According to PBEsol, Cu4 Pd1 Zn5 (space group P4/mmm) has a N(E) within ~0.2 eV of EF of 0.291 states/eV per atom, a G_VRH of 35.09 GPa, an aggregate Young's modulus Y (VRH) of 97.29 GPa, an elastic stiffness constant C11 of 150.9 GPa, an elastic stiffness constant C12 of 135.4 GPa and an elastic stiffness constant C13 of 140.4 GPa.
According to r2SCAN+SOC, a (110) slab of Mo2 Pt1 Ti3 (space group P4/mmm) (4.4 Å thick layer) (remark: doubtful: it includes the strain energy of another functional's geometry) has an E_surf of 2.29 J/m^2.
According to r2SCAN, the (101) surface of NbPd2Al3 (space group P4/mmm) (8.5 Å film) has an average nearest-neighbor distance of 2.577 Å, a film thickness (nucleus to nucleus) of 7.455 Å and a minimum interatomic distance of 2.499 Å.
According to HSE06, the (100) surface of HfCoSi (space group I4/mmm) (3.7 Å film) has a N(E) within ~0.2 eV of EF of 0.650 states/eV per atom.